Calculated properties

Mo-on-Mo(110) thermal ALD (Mo(C6H5CH3)2 → (CH<sub>3</sub>)<sub>3</sub>CNH<sub>2</sub>), doses: 10 Pa for 2 s then 100 Pa for 10 s, with 5 s purges | a mean-field microkinetic model on RPBE//rev-vdW-DF2 (worse than guessing on published processes) (remark: this model missed its lab check; the model has no sink for the precursor's carbon, so any that stays limits growth; no growth of Mo; that may be false, as this functional puts deposition too far uphill) | net number of Mo atoms deposited per unit area per cycle at 100 °C: 0.00 atoms/nm²
the gas-phase reaction SnMe3(NHtBu) → SnMe3(NH2) + Me2C=CH2 | ωB97M-V//PBE0-D3(BJ) (remark: not checked against measurements) | ΔH(298 K) of reaction: 64.3 kJ mol⁻¹ | free energy change ΔG for the reaction at 298 K, 1 bar: 7 kJ mol⁻¹ | free energy change ΔG for the reaction at 500 K, 1 bar: -33 kJ mol⁻¹ | free energy change ΔG for the reaction at 700 K, 1 bar: -73 kJ mol⁻¹
SiH2(NEt2)2 adsorbed on amorphous SiO2 with 4.1 Si-CH3 per nm², coverage 0.69 per nm², intact | r²SCAN+rVV10 (remark: not checked against measurements; one small patch, and a learned potential made the glass) | adsorption energy (negative if bound): -0.72 eV
a-InGaZnO (In:Ga:Zn = 2:3:1), O atom (bonded to 2 In, 1 Ga and 1 Zn at 1.97 to 2.22 Å), sample 2, generated by quenching, no defect introduced | HSE06 on r²SCAN geometries (remark: such values missed their lab check; a learned potential made the glass) | C_Q (e²qQ/h) of ¹⁷O: -1.70 MHz